Computed values

We ran vdW-DF-C09 on AsNa₂PZn₂ (P4̄m2) (remark: doubtful: the gap is so narrow that the bands may be inverted) and found that its hole mass (harmonic mean over directions) is 0.063 m_e.
We ran PBEsol on AuCsO₈S₂ (P1̄) and found that its formation energy is -1.3 eV/atom.
When Ba₂MgMoO₆ (Fm3̄m) is calculated with PBEsol, the formation energy is -2.7 eV/atom.
We ran r²SCAN+rVV10 on AuCu4In (Cmmm) and found that its volume is 14 Å³/atom.